{"formula": "PbLiFrO3", "sg": "P21/m", "xc": "r2SCAN", "average volume per atom [A^3/atom]": 17.6}
{"formula": "Mn12O7F17", "sg": "P1", "xc": "r²SCAN+U", "average volume per atom [A^3/atom]": 11.7}
{"formula": "In11Se16", "sg": "P-4m2", "xc": "r²SCAN+rVV10", "average volume per atom [A^3/atom]": 26.9}
{"formula": "MgAgAcTe3", "sg": "P21/m", "xc": "r²SCAN+rVV10", "average volume per atom [A^3/atom]": 30.1}
{"formula": "ZrNi2Sr2S5", "sg": "C2/m", "xc": "r2SCAN", "average volume per atom [A^3/atom]": 20.0}
{"formula": "Au6Ca2Ge", "sg": "P-3m1", "xc": "r2SCAN", "average volume per atom [A^3/atom]": 20.5}
{"formula": "PtIr5Mo2", "sg": "Amm2", "xc": "r2SCAN", "average volume per atom [A^3/atom]": 14.5}
{"formula": "AuNi2La2", "sg": "Cmmm", "xc": "r2SCAN", "average volume per atom [A^3/atom]": 21.4}
{"formula": "Pd12P5", "sg": "I4/m", "xc": "r2SCAN", "average volume per atom [A^3/atom]": 14.6}
{"formula": "AlRh3Zr2", "sg": "P63/mmc", "xc": "r2SCAN", "average volume per atom [A^3/atom]": 16.3}
{"formula": "Sc11Ni4Zn9", "sg": "Cmmm", "xc": "r2SCAN", "average volume per atom [A^3/atom]": 17.3}
{"formula": "AuCuPt2", "sg": "R-3m", "xc": "r2SCAN", "average volume per atom [A^3/atom]": 15.0}
{"formula": "In3Mn2Zr3", "sg": "P-62m", "xc": "r2SCAN", "average volume per atom [A^3/atom]": 20.4}
{"formula": "Pt2CuSn", "sg": "Pmmn", "xc": "r2SCAN", "average volume per atom [A^3/atom]": 15.6}
{"formula": "SnAlSc4N", "sg": "Cmcm", "xc": "r2SCAN", "average volume per atom [A^3/atom]": 20.1}
{"formula": "Ga4RhSc", "sg": "Cmcm", "xc": "r2SCAN", "average volume per atom [A^3/atom]": 16.7}
{"formula": "Rb6H4Se", "sg": "Cmcm", "xc": "r²SCAN+rVV10", "average volume per atom [A^3/atom]": 29.9}
{"formula": "RaCs2I4", "sg": "C2/m", "xc": "r²SCAN+rVV10", "average volume per atom [A^3/atom]": 51.6}
{"formula": "AgCu2Sc8", "sg": "C2/m", "xc": "r2SCAN", "average volume per atom [A^3/atom]": 21.2}
{"formula": "AlIr5Ta4", "sg": "Pmmm", "xc": "r2SCAN", "average volume per atom [A^3/atom]": 15.5}
{"formula": "RhNiCa", "sg": "Imma", "xc": "r2SCAN", "average volume per atom [A^3/atom]": 16.3}
{"formula": "Zn5VTi6", "sg": "Cmmm", "xc": "r2SCAN", "average volume per atom [A^3/atom]": 15.4}
{"formula": "Cs2PbO6H6", "sg": "R-3", "xc": "r2SCAN", "average volume per atom [A^3/atom]": 13.3}
{"formula": "La4Ir4Ge3", "sg": "C2/c", "xc": "r2SCAN", "average volume per atom [A^3/atom]": 21.7}